First-principles data

Within r²SCAN+rVV10, Fm-3m Ag(110) on Fm-3m SrF2(110) (remark: this method failed a lab check: work of separation) is found to have a work of separation of 0.663 J m⁻².

Fm-3m ScS(100) on Fm-3m NdSe(100) was studied in r²SCAN+rVV10, where its work of separation equals 0.733 J m⁻², its shortest nearest-neighbor distance across the interface equals 2.94 angstrom and its work function difference (film minus the substrate) equals 0.0525 eV.

Cmcm HfGe2(010) on Fm-3m CdO(100) was studied in r²SCAN+rVV10 (remark: this method failed a lab check: work of separation), where its work of separation equals 2.65 J m⁻².

I4/mmm Bi2O2Te(112) on F-43m BAs(111)B was studied in r²SCAN+rVV10, where its work of separation equals 1.42 J m⁻², its shortest nearest-neighbor distance across the interface equals 1.30 angstrom and its interfacial dipole equals -1.55 eV.